rhombohedral W₄Mo (R3̄m, rhombohedral)
functional: r²SCAN
elastic shear modulus: 156 GPa
elastic modulus (E): 401 GPa